First-principles data

wurtzite AlN (P63mc, no. 186), vacancy–magnesium defect pair (V_Al–Mg_Al), charge 0, spin 1, about Cs symmetry, nucleus: N with 2 Al at 1.85 Å and 1 Mg at 2.02 Å, 3.5 Å from the atom with the most spin | PBEsol on HSE06 geometries (remark: the ground state is unsure; may be spin-contaminated) | isotropic ¹⁴N hyperfine coupling a: -5.77 MHz | axial ¹⁴N hyperfine coupling b (A∥ = a + 2b): -13.1 MHz | quadrupole coupling eQVzz/h of ¹⁴N: 6.54 MHz | net spin on the atom (in its Voronoi cell): -0.574 electrons
excess bromine atom in a-MoN, in one cell, at the most stable site, with nearby atoms Mo 2.49, Mo 2.54, Mo 2.57, N 2.64, Mo 2.81, N 2.83, N 2.83, N 2.86 Å away, without zero-point energy | DFT-r2SCAN (remark: not checked against measurements; the glass itself settled at a site, which makes this unsure; a most stable site has a host atom moved to another place, and a lower one may have been missed; a learned potential made the glass) | solution energy at the most stable site (per atom, from Br2 gas): 0.19 eV
pristine TiN(100), ordered monolayer of the alcohol C4H10O (R-OH → RO* + ½ H2, R = butyl), 3.2 molecules per nm², 2 per cell | rev-vdW-DF2 | number of gauche bonds in the tails: 0 per cell | mean number of bonds to the surface: 1 per molecule | mean bond length from the molecule's O to the surface's Ti: 1.85 Å
Ir(cycloocta-1,5-diene)(C5H5)_ads + O_ads → Ir(cyclo[CCH2CH2CHCHCH2CH2CH])(C5H5)_ads + OH_ads on the (211) facet of iridium, cod: 1,5-cyclooctadiene | rev-vdW-DF2 (remark: this method puts whole depositions too far uphill; an adsorbate's ring lies on the surface, and has nearly left its metal) | reaction energy (each species adsorbed separately): -1.10 eV
intact O2 molecule in the interstitial space of amorphous In–Ga–Zn oxide (In/Ga/Zn = 4/2/3), at a site beside a void where it rests at charge 0 as a triplet O2 molecule, with O bonded to Zn at 2.32 Å, Zn at 2.37 Å, and O bonded to Zn at 2.23 Å | HSE06 (relaxed in HSE06) (remark: a learned potential made the glass; not checked against measurements, and a related check on crystals missed; one site in one model; includes a lasting rearrangement of the glass) | transition level below conduction band (-1/-2): 0.27 eV
bixbyite In2O3 (Ia-3, no. 206), molybdenum substituting for indium, C2-symmetric In site, charge +2, 1 unpaired electron, no free-carrier scattering, 1e20 defects/cm³ | r²SCAN + T-matrix and Boltzmann transport (remark: this method missed its lab check on dopants that give free carriers; the defect's scattering is probably a little low; leaves out scattering by the defect's spin or reorientation) | mean phonon-defect scattering rate (0.5 THz): 0.026 ns⁻¹ | mean phonon-defect scattering rate (1 THz): 0.38 ns⁻¹ | mean phonon-defect scattering rate (1.5 THz): 1.9 ns⁻¹ | mean phonon-defect scattering rate (2 THz): 6.9 ns⁻¹ | mean phonon-defect scattering rate (3 THz): 57 ns⁻¹ | mean phonon-defect scattering rate (4 THz): 69 ns⁻¹
reaction Rh(Cp)* → Rh(cyclo[CCHCHCHCH])* + H* on Si-terminated MnP-type RhSi(011) (axes b < a < c) precovered with 15.2 Si per nm², 1.58 nm² cell | rev-vdW-DF2 (remark: the surface itself rearranges) | C-H distance in the transition state (breaking bond): 1.50 Å | magnitude of the transition state's imaginary frequency (rigid slab): 1101 cm-1 | net Bader charge on the adsorbate in the transition state: -2.04 e | zero-point correction to the forward barrier: -0.18 eV
interstitial O at the coherent interface of C54 TiSi2(001) with O-terminated α-quartz SiO2(0001), one solute atom per 0.59 nm², matched at 1:1 surface cells, rotated by 0.1°, SiO2 strained by -2.9% and -3.4%, with a the shortest axis and c the longest | RPBE (remark: the same calculation in r2SCAN missed its lab check; an idealized interface, with no sites tried inside the SiO2; the fracture surfaces are metastable; the host has moments that may be an artifact; the conductor would break within itself first; the bare oxygen-rich face may have a lower form) | Rice-Wang change in the work of separation per solute atom (negative if embrittling) (solute on the TiSi2 fracture surface): -1.50 eV